{"compound": "Rh(111) with 1.0 Cl per nm² on its terrace", "system": "etch step *RhCl + *Cl → RhCl2(g) (the Rh is an adatom, and takes Cl from the terrace), 0.99 nm² cell", "method": "r²SCAN+rVV10", "remark": "r2SCAN+rVV10's magnetism here may be an artefact", "r(Rh-Cl) at the TS, bond formed [Å]": 2.99, "Rh–Cl distance at the saddle point, shorter of two bonds broken by the reaction [Å]": 2.57, "Rh-Cl interatomic distance at the saddle point, longer of two bonds the reaction breaks [Å]": 4.42, "lower bound on the imaginary frequency of the transition state [cm⁻¹]": 90}